Crystal	System	Method	Remark	Result
oxygen-vacancy–sulfur complex near the interface of an amorphous HfO2 film on amorphous SiO2	within non-crystalline HfO2, 0.3 Å from interface no. 1	HSE06	one site in one model; a metastable level; includes a wider rearrangement of the stack; this method missed its lab check	defect level (+2/+1) above EV of a-HfO2 2.39 eV
near-interface Al_Hf in an a-HfO2/a-Al2O3 stack	z = 5.5 Å into a-HfO2 (z = 0 at interface 2), bonding neighbors: 6 O	HISS	one site in one model; a metastable level in HSE06; the same calculation in HSE06 missed its lab check	defect level (0/-1) above EV of a-HfO2 1.21 eV